Compound & Symmetry & Case & Functional & Remark & Result \\
\hline
free pair of neutral helium and mercury atoms & - & lowest electronic state found, relative to the separated-atom limit & scalar-relativistic Hartree-Fock & not checked against measurements & two-body interaction energy at 0.1 Å separation 9734.0 eV; two-body interaction energy at 0.125 Å separation 6628.5 eV; two-body interaction energy at 0.15 Å separation 4713.4 eV; two-body interaction energy at 0.2 Å separation 2614.3 eV; two-body interaction energy at 0.25 Å separation 1608.7 eV; two-body interaction energy at 0.3 Å separation 1065.4 eV \\
the bcc W(110) / 4 atomic planes of bcc Mo(110) / bcc W(110) junction & - & listed from the bottom up, strained by up to 0.4%, close-packed rows parallel & DFT-r2SCAN & this method missed its lab check; an idealized interface & work of adhesion between the Mo and the upper W 6.57 J/m² \\
amorphous Si$_3$N$_4$ with surface densities of 4.3 NH$_2$ and 4.3 NH per nm² & - & reaction N-H* + Hf(OtBu)4 → N-Hf(OtBu)3* + tBuOH (Hf(OtBu)4 = tetrakis(tert-butoxo)hafnium) at a full inhibitor layer of butanal (bound by butanal → C4H8O*; 0.9 per nm²), 1.16 nm² surface unit cell, gas-phase pressure of 10 Pa & transition-state theory on HSE06-D3(BJ)//r²SCAN+rVV10 & not checked against measurements; an unconfirmed saddle; its edge-sharing tetrahedra may be unusually reactive; one patch of a glass that a learned potential made; the slab has a lower form; with estimated vibrations & log10 of the rate constant of the reverse reaction in s⁻¹ at 250 °C 7.0; log10 of the fraction of impinging molecules that react at 250 °C -3.2 \\
IGZO (InGaZnO$_4$) & P2/m, No. 10 & N$_{i}$ defect, Ga/Zn row ordering, q = +1, S = 1, near-Cs symmetry & PBEsol on HSE06 geometries & this charge is never the stable one & integrated spin density summed over all Ga sites 0.01 electrons; integrated spin density summed over all In sites 0.08 electrons; integrated spin density summed over all N sites 1.09 electrons; integrated spin density summed over all O sites 0.81 electrons; integrated spin density summed over all Zn sites 0.01 electrons \\
dissociative electron ionisation of an isolated HCN molecule giving neutral CN, H⁺ and 2 outgoing electrons & - & parent molecule: hydrogen cyanide & r²SCAN-D4//ωB97X-D3(BJ) & - & thermochemical onset at 0 K 18.91 eV \\
amorphous HfO2 with 6.7 OH per nm² & - & Si atom (bonded to N and 3 C) of intact adsorbed SiMe3(NMe2), coverage 0.84 per nm² & r²SCAN ΔSCF on r²SCAN+rVV10 geometries & its lab check passed, but had no case like this; one small patch, and a learned potential made the glass & Si 2p3/2 XPS peak position on a binding-energy scale zeroed at the adsorbate-free surface's vacuum level and calibrated with one measured line 105.38 eV \\
an isolated pair of neutral Ar and Pt atoms & - & lowest electronic state found, spin-unrestricted & scalar-relativistic r²SCAN & - & ⟨S^2⟩ at 0.7 Å separation 0.00; ⟨S^2⟩ at 0.8 Å separation 0.00; ⟨S^2⟩ at 0.9 Å separation 0.00; ⟨S^2⟩ at 1 Å separation 0.00; ⟨S^2⟩ at 1.1 Å separation 0.00; ⟨S^2⟩ at 1.2 Å separation 0.00 \\
O⁻ formation from gaseous CrO$_2$(NH$_2$)$_2$ by electron-induced ion-pair dissociation, leaving CrO(NH$_2$)$_2$⁺ & - & - & PBE0-D3(BJ)//ωB97X-D3(BJ) & not checked against measurements; the double hybrid and the other functionals disagree; a structure keeps a stray imaginary mode & thermochemical onset at 0 K 11.12 eV \\
SiCl$_3$* dissociation to SiCl$_2$* + Cl* on Si-terminated PtSi(011) (cell axes ordered b < a < c) & - & - & optB88-vdW//rev-vdW-DF2 & the same calculation in rev-vdW-DF2 missed its lab check & E$_a$ from the adsorbed reactant 0.41 eV \\
Si(001)-2×1 with H termination & - & reaction GeH3SiH3(g) + H* → SiH3* + GeH4(g) (exchange with a surface group; the two bonds swap partners) at a surface Ge atom next to Ge, computational cell spanning 2.36 nm^2 & transition-state theory on HSE06-D3(BJ)//r²SCAN+rVV10 with a ωB97M-V cluster correction & not checked against measurements & common logarithm of the rate coefficient in s⁻¹ for reaction from the adsorbed state at T = 800 °C 1.2; common logarithm of the rate coefficient in s⁻¹ for reaction from the adsorbed state at T = 1000 °C 3.1 \\
amorphous In-Ga-O with In:Ga = 1:5 & - & O vacancy holding one H (charge 0; as H on metal; the missing O was bonded to 3 Ga; nearest metals Ga at 1.7 Å, Ga at 1.9 Å, Ga at 2.2 Å, In at 3.1 Å and Ga at 3.4 Å) & HSE06 on r²SCAN geometries & not checked against measurements; a learned potential made the glass; this form is never the stable one in HSE06 & overall ESR hyperfine broadening from In, Ga and H nuclei (standard deviation σ) 696.3 mT; standard deviation σ of the entire In, Ga and H hyperfine pattern in ESR after removing the nucleus with the largest contribution 9.7 mT; spin-density participation ratio normalised to a cell of about 180 atoms 0.024 \\
1T-HfS$_2$-monolayer-supported Cu5 cluster & - & non-reacted adsorption configuration & DFT-PBEsol & the same calculation in r2SCAN+rVV10 missed its lab check; the flat form isn't level & energy of the heaped or upright form less the flat-lying form -0.37 eV \\
titanium disilicide (TiSi$_2$) & Fddd, No. 70 & interstitial bromine (Br$_{i}$) diffusion, at the energy minimum Br displaces one Si atom and sits on its lattice site & DFT-r2SCAN & not checked against measurements; the small cell strains the saddle, raising its energy & migration barrier for 3D diffusion without ZPE correction 2.38 eV; ZPE-corrected migration barrier for 3D diffusion 2.37 eV \\
La-doped wurtzite Al$_{0.67}$Sc$_{0.33}$N with La on 8.33% of cation sites & - & (0001) film, +3% biaxial strain, one Al$_{28}$Sc$_{16}$La$_4$N$_{48}$ SQS & r²SCAN+rVV10 & - & volume/cation 24.98 Å³; axial ratio 1.431; average internal parameter u 0.4145; mean in-plane stress (tensile positive) 6.5 GPa \\
a-InGaZnO (In:Ga:Zn = 5:1:3) & - & O atom (bonded to 3 In and 1 Zn; 2.80 Å from the defect) at an O vacancy (charge 0; the missing O was bonded to 3 In and 1 Zn; nearest metals In at 1.7 Å, In at 1.9 Å, Zn at 2.2 Å, In at 2.7 Å and In at 3.5 Å) & DFT-r2SCAN & such values missed their lab check; a learned potential made the glass; the sign means little, as η is near 1 & ¹⁷O NMR quadrupolar coupling parameter C_Q 1.44 MHz; asymmetry parameter η of the electric field gradient tensor 0.96 \\
InAl7N8 & Cm & Mn on Al's site, an ordered alloy, on the 4b site with 4 N neighbours at a mean 1.90 Å & DD-RSH-CAM & less sure for a partly filled d or f shell; this method missed its lab check & donor level (+/0) above E$_v$ 1.00 eV; donor ionization energy (+/0) 4.22 eV; acceptor ionization energy (0/-) 2.22 eV; acceptor level (0/-) below E$_c$ 3.01 eV \\